Calculated properties

| Crystal | Space group | Theory | Result |
|---|---|---|---|
| Ba2BiRhO6 | Fm-3m, No. 225 | r2SCAN meta-GGA | average Bader volume of Ba 23.1 Å^3; average Bader volume of Bi 15.1 Å^3; average Bader volume of Rh 10.2 Å^3; average Bader volume of O 13.2 Å^3 |
| MgTe | P4/nmm | r2SCAN+rVV10 | average Bader volume of Mg 7.4 Å^3; average Bader volume of Te 55.5 Å^3 |
| BaAuN | C2/m, No. 12 | r2SCAN+rVV10 | average Bader volume of Ba 26.5 Å^3; average Bader volume of Au 28.7 Å^3; average Bader volume of N 16.2 Å^3 |
| LaRhPdSb2 | P4/nmm, No. 129 | r2SCAN meta-GGA | average Bader volume of La 22.9 Å^3; average Bader volume of Rh 21.1 Å^3; average Bader volume of Pd 20.9 Å^3; average Bader volume of Sb 23.3 Å^3 |
| YScGa | P-62m | r2SCAN meta-GGA | average Bader volume of Y 19.1 Å^3; average Bader volume of Sc 15.2 Å^3; average Bader volume of Ga 37.5 Å^3 |
| V4Cr3Fe | P4/mmm, No. 123 | r2SCAN meta-GGA | average Bader volume of V 11.2 Å^3; average Bader volume of Cr 13.6 Å^3; average Bader volume of Fe 15.3 Å^3 |
| WMo4Cr | P4/mmm, No. 123 | r2SCAN meta-GGA | average Bader volume of W 16.3 Å^3; average Bader volume of Mo 15.6 Å^3; average Bader volume of Cr 11.9 Å^3 |
| KAuTe3 | C2/c, No. 15 | r2SCAN+rVV10 | average Bader volume of K 22.4 Å^3; average Bader volume of Au 29.1 Å^3; average Bader volume of Te 39.2 Å^3 |
| EuAuSn | Imm2, No. 44 | r2SCAN meta-GGA | average Bader volume of Eu 20.5 Å^3; average Bader volume of Au 28.7 Å^3; average Bader volume of Sn 26.6 Å^3 |
| BiGaZrO5 | C2/c, No. 15 | r2SCAN meta-GGA | average Bader volume of Bi 18.6 Å^3; average Bader volume of Ga 8.8 Å^3; average Bader volume of Zr 10.0 Å^3; average Bader volume of O 14.5 Å^3 |
| Ba4PdGa | C2/c | r2SCAN meta-GGA | average Bader volume of Ba 39.1 Å^3; average Bader volume of Pd 37.8 Å^3; average Bader volume of Ga 55.6 Å^3 |
| Ag2Zn3Al3 | C2/m, No. 12 | r2SCAN meta-GGA | average Bader volume of Ag 20.5 Å^3; average Bader volume of Zn 15.6 Å^3; average Bader volume of Al 13.4 Å^3 |
| Pd2Ag2Ga7 | C2/m, No. 12 | r2SCAN meta-GGA | average Bader volume of Pd 17.9 Å^3; average Bader volume of Ag 18.4 Å^3; average Bader volume of Ga 15.5 Å^3 |
| ScNiAl4 | Cmcm, No. 63 | r2SCAN meta-GGA | average Bader volume of Sc 12.0 Å^3; average Bader volume of Ni 28.0 Å^3; average Bader volume of Al 14.0 Å^3 |
| C12H12Cl2N2O4S | P-1, No. 2 | r2SCAN+rVV10 | average Bader volume of C 10.3 Å^3; average Bader volume of H 4.2 Å^3; average Bader volume of O 16.7 Å^3; average Bader volume of N 13.0 Å^3; average Bader volume of S 3.6 Å^3; average Bader volume of Cl 27.7 Å^3 |
| Mg4Au2Ga | R-3m | r2SCAN meta-GGA | average Bader volume of Mg 6.8 Å^3; average Bader volume of Au 41.7 Å^3; average Bader volume of Ga 25.4 Å^3 |